DFT results

* orthorhombic Sc2Mo3Si4 in Pnma: DFT-r2SCAN E_form -0.74 eV/atom
* defect chalcopyrite MgGa2Se4: r2SCAN+rVV10 avg. Bader charge (Mg) 1.64 e, avg. Bader charge (Ga) 1.08 e, avg. Bader charge (Se) -0.95 e
* orthorhombic Cs2MnGaS4 in Fddd: r2SCAN+rVV10 E_hull 68 meV/atom, cohesive energy Ec 3.73 eV/atom, crystal density 3.54 g/cm3
* orthorhombic Sr3Ni3Zn in Cmcm: DFT-r2SCAN reflectance at a wavelength of 450 nm 50 %, reflectance at a wavelength of 550 nm 50 %, reflectance at a wavelength of 633 nm 52 %, reflectance at a wavelength of 650 nm 53 %